Simulation summary

formula  space group  system  expt.  functional  remark  result
ZnSe  P4/nmm, tetragonal  biaxially strained by +3% in the (001) plane, cell otherwise fixed  unstrained ZnSe (F-43m): electronic permittivity = 5.7  PBE+D3(BJ)  doubtful  direction-averaged optical dielectric constant 7.389
vacancy-ordered double perovskite Cs2TeI6  -  under uniaxial strain of +2% in the [111] direction  -  PBEsol  -  direction-averaged optical dielectric constant 5.809; mean long-wavelength refractive index 2.410
wurtzite CdS  -  at 3 GPa  CdS (P63mc) at ambient pressure: electronic permittivity = 5.23, refractive index = 2.5 (visible spectrum)  PBE  doubtful  direction-averaged optical dielectric constant 6.014; mean long-wavelength refractive index 2.452
chalcopyrite MgSiN2  I-42d  -  -  RPBE  -  direction-averaged optical dielectric constant 4.401
Mg2SnSe3  Immm  -  -  r2SCAN  doubtful  direction-averaged optical dielectric constant 11.22; mean long-wavelength refractive index 3.350
GeSiO4  F-43m  on the lattice of ZrSiO4  -  PBEsol  doubtful  direction-averaged optical dielectric constant 2.641; mean long-wavelength refractive index 1.625
Al3InAs4  P-43m, cubic  under uniaxial strain of +1.5% in the [001] direction  -  PBE  doubtful  direction-averaged optical dielectric constant 10.92; mean long-wavelength refractive index 3.304
KO3Br  R3m  -  refractive index = 1.68 (rhombohedral, single crystal, at 589 nm, in the basal plane)  PBEsol  -  direction-averaged optical dielectric constant 2.755; mean long-wavelength refractive index 1.660; optical birefringence (extraordinary minus ordinary) -0.139
TiGeO4  Cmmm  -  -  PBE  doubtful  direction-averaged optical dielectric constant 6.032; mean long-wavelength refractive index 2.456
PdNa2C2  P-3m1, trigonal  biaxially strained by +2% in the (0001) plane, cell otherwise fixed  -  PBEsol  doubtful  direction-averaged optical dielectric constant 7.831; mean long-wavelength refractive index 2.798
In3ScAl2N6  P31m  -0.8% uniaxial strain along [11-20]  -  PBE  doubtful  direction-averaged optical dielectric constant 6.471; mean long-wavelength refractive index 2.544
GaN  P6_3/mmc, hexagonal  -  GaN (P63mc): electronic permittivity = 5.3; GaN (wurtzite, P63mc): refractive index = 2.29 (at 1240 nm)  LDA  -  direction-averaged optical dielectric constant 8.547; mean long-wavelength refractive index 2.924; optical birefringence (extraordinary minus ordinary) 0.124
MgCd2STe2  Imm2  +3% biaxial strain in the (100) plane, other dimensions held  -  PBE  doubtful  direction-averaged optical dielectric constant 7.438; mean long-wavelength refractive index 2.727
Mg3CTe  Pm-3m, cubic  ε_biax = -0.8% in the (001) plane  -  PBEsol  doubtful  direction-averaged optical dielectric constant 12.03
layered hexagonal AlN  -  initially P63/mmc  AlN (P63mc): electronic permittivity = 4.6  PBE+D3(BJ)  -  direction-averaged optical dielectric constant 4.635
BiKTe2  R-3m, rhombohedral  -  -  PBE  doubtful  direction-averaged optical dielectric constant 11.40; mean long-wavelength refractive index 3.377
SnSSe  P-3m1, trigonal  -  -  PBE+D3(BJ)  doubtful  direction-averaged optical dielectric constant 10.32
rutile (TiO2)  -  applied [001]–[100] shear of +1.5%  unstrained TiO2 (rutile, P42/mnm): electronic permittivity = 7.3 (square of refractive index), refractive index = 2.9 (larger of the two principal indices)  PBEsol  -  direction-averaged optical dielectric constant 7.963; mean long-wavelength refractive index 2.822
InScYN3  P3m1, trigonal  -  -  PBE  -  direction-averaged optical dielectric constant 9.205; mean long-wavelength refractive index 3.034
rock-salt CsF  Fm-3m, cubic  -  electronic permittivity = 2.17 (square of refractive index, labelled sodium D line), refractive index = 1.48 (at 390 nm)  LDA  -  direction-averaged optical dielectric constant 2.538; mean long-wavelength refractive index 1.593; optical birefringence (extraordinary minus ordinary) 0.000
HfZrS4  P2/m  +2% biaxial strain in the (100) plane, other dimensions held  -  PBE+D3(BJ)  doubtful  direction-averaged optical dielectric constant 8.931; mean long-wavelength refractive index 2.988
Cu4OS  P-43m, cubic  +2% strain along [111], no Poisson relaxation  -  PBEsol  doubtful  direction-averaged optical dielectric constant 9.533; mean long-wavelength refractive index 3.088
sphalerite-type CdTe  -  -  electronic permittivity = 7.1 (zincblende, 300 K), refractive index = 2.67 (below the gap)  PBEsol  doubtful  direction-averaged optical dielectric constant 9.526; mean long-wavelength refractive index 3.087
anti-Ruddlesden-Popper Ca4P2O  -  ε_biax = +0.75% in the (110) plane  -  LDA  doubtful  direction-averaged optical dielectric constant 8.064; mean long-wavelength refractive index 2.840